Calculated properties

Q: What does PET-OMat-S (machine-learned potential) give for ScMnTiSi2 (scandium manganese titanium silicide) [C2/m]?
A: The Hill shear modulus is 61.51 GPa, the VRH-averaged elastic modulus E is 157.8 GPa, the VRH Poisson's ratio is 0.283, the polycrystalline longitudinal elastic wave velocity vl is 6.802 km s⁻¹, the transverse acoustic velocity vT in polycrystalline form is 3.743 km s⁻¹ and the elastic-constant Debye temperature TD is 498.9 K.

Task: estimate the rVV10 result for InSc3STe5 [Cm].
Answer: average volume per atom 31 Å³ per atom

Q: What does r²SCAN give for BaLuAgS3 (barium lutetium silver sulfide) [Cmcm] (biaxially strained by +0.5% in the (001) plane)?
A: The cell parameter a is 4.100 Å, the lattice constant b is 13.76 Å, the c lattice constant is 10.20 Å, the mass density is 5.965 g/cm3, the avg. NN distance rNN is 2.641 Å and the minimum distance from Ag to its nearest neighbors is 2.481 Å.

Q: What does GGA-PBEsol give for LiBa2RuO6 (lithium barium ruthenium oxide) [I4/mmm] (lattice parameters set to LiSr2RuO6 values)?
A: The bulk elastic modulus is 146 GPa.

Task: estimate the rVV10 result for FeNb2TeS5 [Cm] (remark: doubtful).
Answer: spin polarization near the Fermi level -48.51 %

Q: What does DFT-LDA give for UPdSb2 (uranium palladium antimonide) [P4/nmm] (+3% biaxial (001) strain at constant perpendicular cell length)?
A: The computed band gap Eg is 0.0 eV.

Task: estimate the optB88-vdW result for PdPtSn2S6 (palladium platinum tin sulfide) [Cm].
Answer: hole effective mass (harmonic mean over directions) 1.118 m_0

Q: What does DFT-LDA give for Ba2TlSbO6 [R-3]?
A: The hole effective mass (harmonic mean over directions) is 1.814 m_0.